According to RPBE-D3//r2SCAN+rVV10, (2,4-dimethylpentadienyl)(ethylcyclopentadienyl)ruthenium adsorbed on α-cristobalite SiO2(101) with 4.9 single silanols per nm² (coverage 0.61 per nm², intact) (remark: the same calculation in r2SCAN+rVV10 missed its lab check) has an adsorbate binding energy Eb (more negative = stronger binding) of -0.98 eV.
At the rev-vdW-DF2//r2SCAN+rVV10 level, PH3 adsorbed on amorphous Al2O3 with 7.2 F per nm² (associative (non-dissociative) adsorption at 0.90 nm⁻²) (remark: not checked against measurements; one small patch, and a learned potential made the glass; the surface is metastable, as it has a lower form) shows an adsorbate binding energy Eb (more negative = stronger binding) of -0.80 eV.